Calculated properties

Ag6Pt2Pd in C2/m by DFT (r2SCAN) → real permittivity ε′ at 633 nm -3.9, imaginary part of the dielectric constant at a wavelength of 633 nm 17
ordered Mg3In0.25Ga0.75 in P4/mmm by DFT (r2SCAN) → real permittivity ε′ at 633 nm -29, imaginary part of the dielectric constant at a wavelength of 633 nm 19
Pd6Cu5S in Immm by DFT (r2SCAN) → real permittivity ε′ at 633 nm -5.5, imaginary part of the dielectric constant at a wavelength of 633 nm 20
Ca2NiPd2 in Immm by DFT (r2SCAN) → real permittivity ε′ at 633 nm -3.9, imaginary part of the dielectric constant at a wavelength of 633 nm 15
Fe2Sc3B2N3 in I4/mmm by DFT (r2SCAN) → real permittivity ε′ at 633 nm 12, imaginary part of the dielectric constant at a wavelength of 633 nm 9.5
Al8Sc3Y in P3m1 by DFT (r2SCAN) → real permittivity ε′ at 633 nm 0.33, imaginary part of the dielectric constant at a wavelength of 633 nm 29
Pt6TaSc in P4/mmm by DFT (r2SCAN) → real permittivity ε′ at 633 nm 23, imaginary part of the dielectric constant at a wavelength of 633 nm 34
Ag2Pt3Sr in P6/mmm by DFT (r2SCAN) → real permittivity ε′ at 633 nm -4.0, imaginary part of the dielectric constant at a wavelength of 633 nm 26
Ni4Ca3As4 in Immm by DFT (r2SCAN) → real permittivity ε′ at 633 nm -2.3, imaginary part of the dielectric constant at a wavelength of 633 nm 13
GaCuTa in Amm2 by DFT (r2SCAN) → real permittivity ε′ at 633 nm -3.2, imaginary part of the dielectric constant at a wavelength of 633 nm 22
Zn10ScCa in Pmmm by DFT (r2SCAN) → real permittivity ε′ at 633 nm 2.5, imaginary part of the dielectric constant at a wavelength of 633 nm 23
Ba2AgGe2Si in Fmmm by DFT (r2SCAN) → real permittivity ε′ at 633 nm 8.2, imaginary part of the dielectric constant at a wavelength of 633 nm 15
Sn2AuIrLa in P2_1/m by DFT (r2SCAN) → real permittivity ε′ at 633 nm -1.4, imaginary part of the dielectric constant at a wavelength of 633 nm 13
Fe2Co2Pt3 in Cmmm by DFT (r2SCAN) → real permittivity ε′ at 633 nm -4.7, imaginary part of the dielectric constant at a wavelength of 633 nm 31
ordered Hf2CoAs0.5P0.5 in Pm by DFT (r2SCAN) → real permittivity ε′ at 633 nm 3.6, imaginary part of the dielectric constant at a wavelength of 633 nm 16
AlAuMn in P4/mmm by DFT (r2SCAN) → real permittivity ε′ at 633 nm -5.0, imaginary part of the dielectric constant at a wavelength of 633 nm 17
Ir6SrSi4 in P-6m2 by DFT (r2SCAN) → real permittivity ε′ at 633 nm 10, imaginary part of the dielectric constant at a wavelength of 633 nm 21
Rh4La2LiAs3 in P-4m2 by DFT (r2SCAN) → real permittivity ε′ at 633 nm 6.9, imaginary part of the dielectric constant at a wavelength of 633 nm 16
Zn3Ni2Y4 in P2/m by DFT (r2SCAN) → real permittivity ε′ at 633 nm -3.2, imaginary part of the dielectric constant at a wavelength of 633 nm 16
Zn2Ni7Sc3 in R-3m by DFT (r2SCAN) → real permittivity ε′ at 633 nm -12, imaginary part of the dielectric constant at a wavelength of 633 nm 18
PtLi2Si3 in P6_3/mmc by DFT (r2SCAN) → real permittivity ε′ at 633 nm 13, imaginary part of the dielectric constant at a wavelength of 633 nm 28
Ba2CaPt2 in Immm by DFT (r2SCAN) → real permittivity ε′ at 633 nm -0.83, imaginary part of the dielectric constant at a wavelength of 633 nm 11
Ga2Nb2Hf in P4/mbm by DFT (r2SCAN) → real permittivity ε′ at 633 nm 4.6, imaginary part of the dielectric constant at a wavelength of 633 nm 17
In2Pd8Te in P4/mmm by DFT (r2SCAN) → real permittivity ε′ at 633 nm -15, imaginary part of the dielectric constant at a wavelength of 633 nm 22